Computed values

## wurtzite GaN (P63mc), Mn on Ga's site next to Sn on Ga's site, charge 0, spin 5/2, about C1 symmetry, nucleus: Mn with 4 N at 2.05 to 2.09 Å, part of the defect and with the most spin
HSE06 results
remark: not checked against measurements
quadrupole coupling eQVzz/h of ⁵⁵Mn: 16.1 MHz
field-gradient asymmetry η: 0.44

## Si-I, Mn–Ga complex (Mn(i)–Ga(Si)), charge 0, spin 2, about Cs symmetry, nucleus: Mn with 9 Si at 2.45 to 2.80 Å and 1 Ga at 2.49 Å, part of the defect and with the most spin
DD-PBE0 on HSE06 geometries results
remark: not checked against measurements
quadrupole coupling eQVzz/h of ⁵⁵Mn: -31.6 MHz